Simulation summary

Q: What does B3LYP+SOC give for Pb₂TiSnO₆ (Pmm2)?
A: The computed minimum vertical band gap is 3.716 eV.

Task: estimate the revM11 result for Mg₂Zn₂S₃Te (R3m) (keeping the Mg₂Cd₂S₃Te lattice).
Answer: computed minimum vertical band gap 6.254 eV

Q: What does DFT-r2SCAN give for MgV2O5 (Cmcm) (+2.4% uniaxial strain along [001]) (remark: doubtful)?
A: The electron effective mass m* is 2.55 m_0.

Task: estimate the r2SCAN+D3(BJ)-ATM result for C₄H₁₂F₄O₂Se₂Sn₂ (P1̄) (at 1 GPa).
Answer: electron effective mass m* 1.40 m_0

Task: estimate the AM05 result for TiNiCo₂ (P4/mmm).
Answer: net spin moment 0.4 μB per atom

Task: estimate the DFT-HSE06 result for strontium monoxide (P6₃/mmc).
Answer: computed minimum vertical band gap 4.521 eV and median ħω of optical transitions 10.52 eV
In the lab, SrO (phase not stated) shows a smallest direct gap of 5.79 eV (2 K, at X).

Q: What does AM05 give for hexagonal yttrium sesquioxide (P3̄m1)?
A: The computed minimum vertical band gap is 4.630 eV.
When Y2O3 (Ia-3) is measured, the band gap is 5.6 eV (approximate value).

Q: What does TASK give for Ca₂SeF₂ (P3̄m1) (keeping the Ca₂SF₂ lattice) (remark: doubtful)?
A: The hole effective mass (harmonic mean over directions) is 0.920 m_0.

Task: estimate the DFT-PBEsol result for MnFe₃Pd₃Ni (Pmm2) (+0.8% isotropic strain within the (001) plane).
Answer: atomic volume 13 Å³/atom

Task: estimate the DFT (LDA) result for Sc₄CoPd₂Zn (R3̄m) (remark: doubtful: it includes the strain energy of another functional's geometry).
Answer: enthalpy of formation -0.6 eV atom⁻¹

Q: What does DFT-HSE06 give for AuRhO₂ (P6₃/mmc)?
A: The computed minimum vertical band gap is 2.754 eV.

Q: What does DFT-PBEsol give for CoRuNi2Si4 (P4mm)?
A: The mass per unit volume is 6.937 g cm⁻³, the mean nearest-neighbour (NN) spacing is 2.334 angstrom, the unit-cell edge length a is 3.092 angstrom, the lattice constant c is 9.761 angstrom and the mean bond length between the Ru site and its 10 nearest neighbours is 2.591 angstrom.

Q: What does DFT-PBEsol give for Sr4ZnCdPb4O2S12 (P-4)?
A: The enthalpy of formation is -1.0 eV atom⁻¹.

Q: What does DFT-PBEsol give for LiBa₂CuAs₂ (P6̄m2)?
A: The GH is 32.98 GPa, the E_Hill is 80.59 GPa, the C11 is 98.46 GPa, the C12 is 25.02 GPa and the C13 is 28.55 GPa.

Q: What does DFT-HSE06 give for PtNi₂Ge₄ (R3̄m) ((0001) biaxial strain, ε∥ = +2.4%, ε⊥ = 0)?
A: The density of states N(E) averaged over approximately EF ± 0.2 eV is 0.272 states/eV per atom, the strain energy is 17.02 meV per atom and the average in-plane normal stress (+ tensile, − compressive) is 7.042 GPa.

Q: What does r2SCAN+D3(BJ) give for TiSnTaS₆ (P3m1)?
A: The density of states N(E) averaged over approximately EF ± 0.2 eV is 0.300 states/eV per atom.